Simulation summary

According to SevenNet-0+D3(BJ) (machine-learned potential), C substituting for S in 2H-WS2 [P63/mmc] (1 in 16) has an energy of substitution of 3.49 eV.
At the HISS level, In7GaSe5S3 [Pm] shows a computed smallest valence-to-conduction band gap at the same k-point of 1.729 eV and a hole effective mass mh* harmonically averaged over directions of 0.334 m_e.
At the GGA-PBEsol level, a substitutional mercury impurity at the gallium site in orthorhombic Ga2MnWO8 [Cmmm, #65] (1 out of 8) shows a largest single-site spin moment (m_max) of 2.436 μB.
According to PET-OMat-S (machine-learned potential), rhombohedral Cu3Al2Te6 [R3, #146] has an atomic volume of 28.4 Å³ per atom.
According to GGA-PBEsol, a neutral Pd vacancy in Sr2Pd4Zn5 [Fmmm] (33-atom cell) has an electronic DOS in a window of about ±0.4 eV centered on the Fermi energy of 0.379 states/eV per atom.
According to MACE-MPA-0 (machine-learned potential), P substituting for As (site 2 of 3) in La2MnCo3As4 [P-4m2] (1 in 16) (remark: not the ground state) has an energy of substitution of -0.69 eV.
According to GAM, a neutral Li interstitial in Y6UO12 [R-3] (38-atom cell) has a computed largest energy gap near the Fermi level of 1.526 eV and a computed E_LUMO − E_HOMO of 0.000 eV.
According to r²SCAN, a substitutional iron impurity at the antimony site (next to 3 Se and 3 Te) in rhombohedral Sb2Se2Te [R3m, #160] (1 out of 14) has a computed largest energy gap near the Fermi level of 0.428 eV and a computed E_LUMO − E_HOMO of 0.428 eV.
According to PET-OMAD-S (machine-learned potential), tetragonal Pt3Ag5 [P4/mmm, #123] has an atomic volume of 15.9 Å³ per atom.
According to optPBE-vdW, a monoclinic CoRuP2(0 0 1) slab [P21/m, #11] (17.3 Å thick film) (remark: doubtful: it includes the strain energy of another functional's geometry) has a surface energy σ of 1.64 J/m^2.
According to r²SCAN, tetragonal HfZrTi2Mn2Ru2 [P-4m2, #115] (remark: doubtful) has a magnetic moment per atom of 0.17 μB/atom.
According to GGA-PBEsol, a monoclinic Pt3AgCu8(0 0 1) slab [C2/m, #12] (19.2 Å thick film) (remark: doubtful: the cells may differ in a second way, such as a distortion that only some of them made, so their differences needn't come from the stated change) has a surface energy σ of 1.76 J/m^2.
According to GGA-PBEsol, tetragonal BaPdCuSb2 [P4/nmm, #129] (remark: doubtful) has an electronic DOS in a window of about ±0.2 eV centered on the Fermi energy of 0.354 states/eV per atom.
At the r²SCAN level, Ba2Pd4SbBi3 [C222] shows an electronic DOS in a window of about ±0.4 eV centered on the Fermi energy of 0.492 states/eV per atom.
At the BEEF-vdW level, Cd2SnPbPAs3 [P1] shows a ΔHf of -0.03 eV atom⁻¹.
At the PET-OMat-S (machine-learned potential) level, hexagonal ZrRhAs [P-62m, #189] shows an elastic modulus C44 of 80.52 GPa, a Poisson's ratio (Hill) of 0.321, a longitudinal sound speed in the polycrystalline material of 5.446 km s⁻¹, a polycrystalline shear wave velocity of 2.795 km s⁻¹ and a θD from elastic constants of 363.9 K.
At the HSE03 level, Au substituting for Pt (site 3 of 3) in Sr2CaPt4Ga3 [C222] (1 in 12) shows an electronic DOS in a window of about ±0.4 eV centered on the Fermi energy of 0.408 states/eV per atom.
According to r²SCAN, a neutral interstitial oxygen atom in monoclinic Si8CGe7 [Cm, #8] (periodic cell with 32 atoms) has an electronic DOS in a window of about ±0.4 eV centered on the Fermi energy of 0.081 states/eV per atom.
According to HSE, the (100) surface of Sr2TiO3F2 [P4/nmm] (7.5 Å film) has a surface energy σ of 0.53 J/m^2.
According to r²SCAN, a substitutional oxygen impurity at the sulfur site (site 2 of 2) in monoclinic Y4GaAsS2 [P2/m, #10] (1 out of 8) has an electronic DOS in a window of about ±0.4 eV centered on the Fermi energy of 0.295 states/eV per atom.
According to r²SCAN, a hexagonal Ca2Cu3Ga(10-10) slab [P63/mmc, #194] (4.6 Å thick film) has a mean NN distance of 2.625 Å, a film thickness t from the outermost nuclear positions of 3.437 Å and a minimum atomic pair distance r_min of 2.371 Å.
At the LDA level, a tetragonal Hf4Ru3Ir(1 0 0) slab [I4/mmm, #139] (11.4 Å thick film) shows an electronic DOS in a window of about ±0.2 eV centered on the Fermi energy of 0.526 states/eV per atom.
According to r²SCAN, an orthorhombic ZrNiSi(1 0 0) slab [Imm2, #44] (5.9 Å thick film) has a WF of 4.19 eV.
According to sX-LDA, a monoclinic Ca2Nb2O7(1 1 0) slab [C2/m, #12] (5.5 Å thick film) has a computed smallest valence-to-conduction band gap at the same k-point of 5.225 eV.